Computed values

[r²SCAN+rVV10] a free-standing (001) film of 6 cation layers cut from polar orthorhombic (Pca21) Hf0.5Zr0.5O2, polar axis c, Hf and Zr in alternate planes, at +1.5% biaxial strain, bare, faces named by its polarization as cut (remark: this method missed its lab check; the film left that phase as it relaxed, and what it became depends on the search): change from the bulk in the spacing between cation layers 1 and 2 (counted from the polarization's positive face) = 4.6 %, change from the bulk in the spacing between cation layers 2 and 3 (counted from the polarization's positive face) = 3.4 %, change from the bulk in the spacing between cation layers 3 and 4 (counted from the polarization's positive face) = 3.7 %, change from the bulk in the spacing between cation layers 4 and 5 (counted from the polarization's positive face) = 3.4 %, change from the bulk in the spacing between cation layers 5 and 6 (counted from the polarization's positive face) = 4.6 %
[r²SCAN+rVV10] unsupported 6-cation-layer HfO2 (110) slab cleaved from the tetragonal P42/nmc phase, hkl in the 3.6 × 3.6 × 5.2 Å cell setting, NH-for-O substitution at 1 per 26 Å² on each face (remark: not checked against measurements; the film left that phase as it relaxed, and what it became depends on the search): change from the bulk in the spacing between cation layers 1 and 2 (counted from the surface, mean of both faces) = 4.2 %, change from the bulk in the spacing between cation layers 2 and 3 (counted from the surface, mean of both faces) = 4.7 %, change from the bulk in the spacing between cation layers 3 and 4 (counted from the surface, mean of both faces) = 4.4 %